| Crystal | Space group | Case | Theory | Remark | Maximum zone-center phonon frequency (no LO-TO splitting) [cm⁻¹] |
|---|---|---|---|---|---|
| ScInW2N6 | Pm, no. 6 | -3% (100) biaxial strain | DFT-HSE06 | without LO-TO splitting | 1021 |
| K2S2O5 | P2_1/m, no. 11 | -0.75% (001) biaxial strain | DFT-PBEsol | without LO-TO splitting | 1152 |
| CsAcTeSe | R3m, no. 160 | uniaxial strain ε = -0.5% along [11-20] | DFT-r2SCAN | without LO-TO splitting | 132 |
| δ-Pd2Al3 | P-3m1, no. 164 | at 1.5 GPa | DFT (LDA) | without LO-TO splitting | 350 |